A15 Mo3Pt (space group Pm-3n) by DFT-r2SCAN -> density 12.95 g/cm³, decomposition energy (negative if stable) 70 meV per atom, cohesion energy 5.75 eV atom⁻¹, electronic DOS g(E_F) 0.94 per eV per atom
Sc2Ni2Sn (space group P4/mbm) by PBEsol, Reuss's bound at 300 K -> PBEsol Reuss bulk modulus K_R at 300 K 108.1 GPa
KAlWO5 (space group Cc) by DFT-r2SCAN -> magnetization M 0.00 μB per atom
RbAgZnS2 (space group P21/c), temperature: 300 by r2SCAN+rVV10 -> phonon thermal conductivity κ_ph in the direction where it is highest, from the Boltzmann equation with r2SCAN at 300 K 0.82 W m-1 K-1, κ_L (avg., isotopically pure, 300 K, r2SCAN-BTE) 0.73 W m-1 K-1, τ_4ph⁻¹/τ_tot⁻¹ for heat-carrying modes (r2SCAN-BTE, T = 300 K) 15 %, phonon mean-free-path at a normalised accumulated thermal conductivity of 0.5 at 300 K (Peierls–Boltzmann equation, r²SCAN) 27.1 nm, lattice contribution to the thermal conductivity along a at 300 K (Boltzmann transport, r2SCAN functional) 0.75 W m-1 K-1, r2SCAN lattice thermal conductivity κ_L in the b direction at 300 K from the phonon Boltzmann equation 0.67 W m-1 K-1
MgAuIn (space group Pnma) by DFT-r2SCAN -> ΔH_f -0.41 eV atom⁻¹
NaGaTe2 (space group I4/mcm) by r2SCAN+rVV10 -> volume per atom 28.3 Å³/atom
RbBaLaTi3O9 (space group Cm) by DFT-r2SCAN -> volume per atom 12.6 Å³/atom
β-SnF2 by DFT-r2SCAN (remark: without LO-TO splitting) -> highest optical phonon frequency at Γ 454 cm^-1